- amorphous phase of InGaZnO$_4$ (3 K/ps quench), O atom (neighbours Ga at 1.78 Å (which has 4 O), Zn at 1.98 Å (4 O), In at 2.08 Å (6 O); 3.25 Å from the defect) at an O vacancy holding one H (charge -1; as H on metal; the missing O was bonded to 2 Ga and 2 Zn; nearest metals Zn at 1.3 Å, Zn at 1.6 Å, Ga at 2.3 Å, In at 2.8 Å and Ga at 3.2 Å): HSE06 on r²SCAN geometries (remark: such values missed their lab check; a learned potential made the glass; it may ionize in a larger cell; metals trap two of the electrons, and in HSE06 such forms are almost never as stable as charge +1) quadrupole coupling C_Q of ¹⁷O 5.01 MHz, field-gradient asymmetry η 0.49